Compound; System; Functional; Remark; Base-10 logarithm of the uptake rate on Ru(0001) relative to HfO2 at 150 °C
clean Ru(0001) vs. amorphous HfO2 with 6.7 OH/nm²; "initial uptake of (cyclopentadienyl)tris(dimethylamido)hafnium after the inhibitor C6H6 (100 Pa; a layer with a one-molecule gap in each cell wherever it stays), under 10 Pa of precursor"; transition-state theory on optB88-vdW//r2SCAN+rVV10 (no better than guessing on published processes); "r2SCAN+rVV10 missed its lab check on sticking probabilities; first steps on ideal surfaces, not a film's selectivity; one patch of a glass that a learned potential made; this approach missed its lab check on selectivity; uptake on Ru(0001) is rough"; -1.5